DFT results

When Fe4AsTe3 (space group P-43m) is calculated with DFT-r2SCAN, the magnetic moment is 0.00 μ_B/atom.
When Cu$_{2}$GeZn (space group Fm$\bar{3}$m) is calculated with DFT-r2SCAN, the magnetic moment is 0.00 μ_B/atom.
We ran optB86b-vdW on As$_{2}$Pb$_{2}$Sn (space group R$\bar{3}$m) and found that its magnetic moment is 0.00 μ_B/atom.
We ran DFT-HSE06 on La5Bi3O8Se4 (space group Amm2) and found that its magnetic moment is 0.00 μ_B/atom.
We ran DFT-r2SCAN on Mg$_{2}$RhSb (space group F$\bar{4}$3m) and found that its magnetic moment is 0.00 μ_B/atom.
We ran DFT-r2SCAN on NdRuO3 (space group Pnma) (remark: 4f moments left out) and found that its magnetic moment is 0.00 μ_B/atom.
When CaMo$_{2}$O$_{7}$ (space group P2$_{1}$) is calculated with r2SCANh, the magnetic moment is 0.00 μ_B/atom.
We ran DFT-r2SCAN on NaCoMnGeO6 (space group P312) (remark: the magnetic order is undecided) and found that its magnetic moment is 0.00 μ_B/atom.